MoO₂Cl₂ on Si(100)-(2×1) bearing an OH–H pair on every dimer in the same-side (non-alternating) arrangement along the row, coverage 0.85 × 10¹⁴ cm⁻², molecular state
functional: r²SCAN+rVV10
remark: not checked against measurements; at best metastable, as a reacted form is lower in r2SCAN+rVV10
adsorption energy (negative if bound): -0.95 eV

[Al(NMe2)3]2 adsorbed on α-cristobalite SiO2(101) with 4.9 single silanols per nm², coverage 0.61 × 10¹⁴ cm⁻², molecular state
functional: HSE06-D3//r²SCAN+rVV10
remark: the same calculation in r2SCAN+rVV10 missed its lab check
adsorption energy (negative if bound): -1.39 eV

CH2 adsorbed on bare monoclinic HfO2(-111), coverage 0.76 per nm², intact
functional: rev-vdW-DF2//r²SCAN+rVV10
remark: not checked against measurements; a bond of the surface opens
adsorption energy (negative if bound): -3.17 eV

AlMe3 adsorbed on Si0.5Ge0.5(100), with OH on each dimer's Si and H on its Ge, on alternate sides of the row, coverage 0.82 × 10¹⁴ cm⁻², molecular state
functional: ωB97M-V//r²SCAN+rVV10
remark: not checked against measurements; one random arrangement of the alloy; counts from the monomer, though the vapour can be largely dimers; at best metastable, as a reacted form is lower in r2SCAN+rVV10
adsorption energy (negative if bound): -1.44 eV

SiH2(NEt2)2 adsorbed on hydroxylated monoclinic ZrO2(-111), with 4.5 bridging OH per nm², coverage 0.75 per nm², intact
functional: rev-vdW-DF2//r²SCAN+rVV10
remark: not checked against measurements; a bond of the surface opens
adsorption energy (negative if bound): -1.42 eV

(CH3)3SiN(CH3)2 adsorbed on bare Ir(111), coverage 0.98 × 10¹⁴ cm⁻², molecular state
functional: rev-vdW-DF2
remark: the same calculation in r2SCAN+rVV10 missed its lab check
adsorption energy (negative if bound): -1.13 eV

Al(CH₃)₂I on the (111) surface of copper
functional: rev-vdW-DF2
remark: this method missed its lab check
adsorption energy (negative if bound): -1.64 eV
formation energy (against Al(s), CH4(g), HI(g) and H2(g)): -1.38 eV

Si₂H₆/C54-TiSi₂(111) (Si termination, Br precoverage 8.8 nm⁻²), 1.36 nm² of surface per periodic cell
functional: r²SCAN+rVV10//rev-vdW-DF2
remark: the same calculation in rev-vdW-DF2 missed its lab check on clean surfaces; the surface itself rearranges; the layer has a lower arrangement that the search missed; may include a further rebuilding of the surface; the layer is metastable
adsorption energy (negative if bound): -0.29 eV

HCl adsorbed on Ru(0001) precovered with 1 ML H in fcc hollows, coverage 0.99 × 10¹⁴ cm⁻², molecular state
functional: RPA@PBEsol//r²SCAN+rVV10
remark: not checked against measurements
adsorption energy (negative if bound): -0.10 eV

N₂O on the TiN(111) surface passivated by a complete layer of NH where the next N layer would be, coverage 1.08 × 10¹⁴ cm⁻², molecular state
functional: rev-vdW-DF2
remark: not checked against measurements; an idealized termination
adsorption energy (negative if bound): -0.16 eV

MoO₂I₂ adsorbed on Mo(110) with an H precoverage of 10.7 nm⁻², 1.12 nm² of surface per periodic cell
functional: optB88-vdW//rev-vdW-DF2
remark: the same calculation in rev-vdW-DF2 missed its lab check on clean surfaces; it may split as it lands
adsorption energy (negative if bound): -4.40 eV
change in adsorption energy from the clean surface (positive if weaker): 1.74 eV

CH₄ adsorbate on PtSi(011) with Si termination, indexed with axes b < a < c
functional: rev-vdW-DF2
remark: this method missed its lab check
adsorption energy (negative if bound): -0.14 eV